Within HSE06 hybrid DFT, substitutional As on the Al site (As(Al)) in 2H-AlN (overall spin moment 0 μB when the defect charge is +2, 1 μB when it is +1) (remark: one charge is never the lowest (negative U); from an extrapolated curve; such barriers missed their lab check, and real ones can be far lower) is found to have a classical capture barrier from the configuration-coordinate curves (electron capture at charge +2) of 0.19 eV.
A Mn atom occupying an Y lattice site in C-type Y₂O₃ (Y site with O coordination number 6 and average bond distance 2.28 Å, supercell moment 4 μB for charge 0, 5 μB for charge -1) was studied in DD-r2SCAN (remark: such barriers missed their lab check, and real ones can be far lower), where its classical capture barrier from the configuration-coordinate curves (electron capture at charge 0) equals 0.42 eV and its Marcus capture barrier (electron capture at charge 0) equals 0.45 eV.
Within HISS, C on O's site next to interstitial H in HfZrO4 in Pc (on the O site with 1 Hf + 2 Zr neighbours at a mean 2.11 Å, net spin 0 μB at charge +1 and 1 μB at charge 0) (remark: a lower electronic state was found; one charge is never the lowest (negative U); the carrier changes its orbital on the way; one vibration describes it poorly; from an extrapolated curve; such barriers missed their lab check, and real ones can be far lower) is found to have a classical capture barrier from the configuration-coordinate curves (electron capture at charge +1) of 0.13 eV and a Marcus capture barrier (electron capture at charge +1) of 0.02 eV.
Substitutional S on the N site neighboring substitutional Mn on the Ga site (S(N)–Mn(Ga)) in hexagonal GaN (spin magnetic moments of 4 and 5 μB in charge states +1 and 0, respectively, metastable in charge state +1) was studied in HSE06 hybrid DFT (remark: the carrier changes its orbital on the way; from an extrapolated curve; such barriers missed their lab check, and real ones can be far lower), where its classical capture barrier from the configuration-coordinate curves (hole capture at charge 0) equals 0.10 eV.
K on Ga's site in β-Ga2O3 in C2/m (on the Ga site with 6 O neighbours at a mean 2.00 Å, net spin 0 μB at charge 0 and 1 μB at charge -1) was studied in r2SCAN meta-GGA (remark: one charge is never the lowest (negative U); the host also self-traps holes; from an extrapolated curve; such barriers missed their lab check, and real ones can be far lower), where its classical capture barrier from the configuration-coordinate curves (hole capture at charge -1) equals 0.42 eV.
A vacant As site neighboring substitutional Be on the Ga site (Va(As)–Be(Ga)) in zinc blende GaAs in F4̄3m, cubic (overall spin moment 1 μB when the defect charge is -1, 0 μB when it is -2) was studied in DD-r2SCAN (remark: one charge is never the lowest (negative U); the pair isn't bound at some charges; one vibration describes it poorly; such barriers missed their lab check, and real ones can be far lower), where its classical capture barrier from the configuration-coordinate curves (electron capture at charge -1) equals 0.06 eV and its Marcus capture barrier (electron capture at charge -1) equals 0.02 eV.
Within HSE06 hybrid DFT, a substitutional S impurity neighboring a substitutional In impurity (S(Si)–In(Si)) in c-Si (overall spin moment 0 μB when the defect charge is +1, 1 μB when it is 0) (remark: from an extrapolated curve; such barriers missed their lab check, and real ones can be far lower) is found to have a classical capture barrier from the configuration-coordinate curves (electron capture at charge +1) of 0.13 eV.
Mg on Si's site next to interstitial F in 4H-SiC in P63mc (on the hexagonal site of Si, net spin 0 μB at charge -1 and 1 μB at charge -2, in a metastable form at charge -1) was studied in DD-r2SCAN (remark: a lower electronic state was found; one charge is never the lowest (negative U); one vibration describes it poorly; such barriers missed their lab check, and real ones can be far lower), where its classical capture barrier from the configuration-coordinate curves (electron capture at charge -1) equals 2.43 eV.
An O self-interstitial neighboring an O self-interstitial (Oᵢ–Oᵢ) in InGaZnO₄ in P2/m, monoclinic (ordered cations, spin moment of 1 μB in the -1 charge state and 0 μB in the -2 charge state) was studied in r2SCAN meta-GGA (remark: one charge is never the lowest (negative U); the pair isn't bound at some charges; from an extrapolated curve; such barriers missed their lab check, and real ones can be far lower), where its classical capture barrier from the configuration-coordinate curves (hole capture at charge -2) equals 0.15 eV.
Within r2SCAN meta-GGA, a substitutional Ag impurity (Ag(C)) in cubic diamond (C) (overall spin moment 2 μB when the defect charge is +1, 3 μB when it is 0) (remark: the spin is unsure; from an extrapolated curve; such barriers missed their lab check, and real ones can be far lower) is found to have a classical capture barrier from the configuration-coordinate curves (hole capture at charge 0) of 1.49 eV.
Interstitial H neighboring a vacant N site (Hᵢ–Va(N)) in β-Si₃N₄ (N sublattice position coordinated by 3 Si atoms, mean separation 1.74 Å, total spin magnetization 1 μB (charge state -1), 0 μB (charge state -2), metastable state of the -1 defect) was studied in r2SCAN meta-GGA (remark: one charge is never the lowest (negative U); such barriers missed their lab check, and real ones can be far lower), where its classical capture barrier from the configuration-coordinate curves (electron capture at charge -1) equals 0.36 eV, its Marcus capture barrier (electron capture at charge -1) equals 0.38 eV and its Marcus capture barrier (hole capture at charge -2) equals 0.81 eV.
Within HISS, a vacant O site neighboring substitutional N on the O site (Va(O)–N(O)) in monoclinic HfO₂ (3-fold Hf-coordinated O site (mean distance 2.08 Å) and 3-fold Hf-coordinated O site (mean distance 2.08 Å), total magnetic moment 1 μB for q = +2 and 0 μB for q = +1, metastable configuration for q = +1) (remark: one charge is never the lowest (negative U); the host also self-traps holes; such barriers missed their lab check, and real ones can be far lower) is found to have a classical capture barrier from the configuration-coordinate curves (hole capture at charge +1) of 0.31 eV and a Marcus capture barrier (hole capture at charge +1) of 0.29 eV.
Within HISS, substitutional Ru on the Ti site (Ru(Ti)) in rutile TiO₂ (overall spin moment 2 μB when the defect charge is +2, 3 μB when it is +1) (remark: a lower electronic state was found; depends on the cell's size; such barriers missed their lab check, and real ones can be far lower) is found to have a classical capture barrier from the configuration-coordinate curves (electron capture at charge +2) of 1.27 eV and a Marcus capture barrier (electron capture at charge +2) of 1.84 eV.
Within DD-r2SCAN, substitutional Re on the Ga site (Re(Ga)) in cubic GaP (overall spin moment 1 μB when the defect charge is +1, 0 μB when it is 0) (remark: from an extrapolated curve; such barriers missed their lab check, and real ones can be far lower) is found to have a classical capture barrier from the configuration-coordinate curves (hole capture at charge 0) of 0.33 eV.
Within HISS, substitutional Ir on the Ge site (Ir(Ge)) in rutile GeO₂ (overall spin moment 2 μB when the defect charge is +1, 1 μB when it is 0) (remark: such barriers missed their lab check, and real ones can be far lower) is found to have a classical capture barrier from the configuration-coordinate curves (electron capture at charge +1) of 1.83 eV, a Marcus capture barrier (electron capture at charge +1) of 1.84 eV, a classical capture barrier from the configuration-coordinate curves (hole capture at charge 0) of 0.33 eV and a Marcus capture barrier (hole capture at charge 0) of 0.32 eV.
Within r2SCAN meta-GGA, Mo on Sn's site in rutile SnO2 in P42/mnm (net spin 0 μB at charge +2 and 1 μB at charge +1) (remark: such barriers missed their lab check, and real ones can be far lower) is found to have a classical capture barrier from the configuration-coordinate curves (electron capture at charge +2) of 0.05 eV, a Marcus capture barrier (electron capture at charge +2) of 0.06 eV, a classical capture barrier from the configuration-coordinate curves (hole capture at charge +1) of 0.01 eV and a Marcus capture barrier (hole capture at charge +1) of 0.01 eV.